DFT results

Crystal	Symmetry	Theory	Bulk elastic modulus [GPa]
orthorhombic Ba2ZrO3	Immm	r2SCAN meta-GGA	83
orthorhombic Ba2PtF6	Cmce	r2SCAN meta-GGA	61
tetragonal YPt2GaSi	P4/nmm	r2SCAN meta-GGA	154
ScMg3Ni4	P4/mmm	r2SCAN meta-GGA	98
orthorhombic Dy2OsB6	Pbam	r2SCAN meta-GGA	220
hexagonal Mg4Pt2GaAl	P-6m2	r2SCAN meta-GGA	97
κ-Hf9W4Co	-	r2SCAN meta-GGA	154
LaBiSe	I4/mmm	r²SCAN+rVV10	64
tetragonal Ba2Zn4Al3Sn	P-4m2	r2SCAN meta-GGA	52
ScCo6As4	P-6m2	r2SCAN meta-GGA	162
trigonal Pt3Cu2Ag	P-3m1	r2SCAN meta-GGA	203
tetragonal Ag4TeSe5	I4/m	r2SCAN meta-GGA	68
tetragonal Nb2Co2Pt	P4/mbm	r2SCAN meta-GGA	224
tetragonal La5Sn3O	I4/mcm	r2SCAN meta-GGA	49
monoclinic CuTiTeO6	C2/c	r2SCAN meta-GGA	90
monoclinic V2O3(SeO3)2	P2_1/c	r2SCAN meta-GGA	45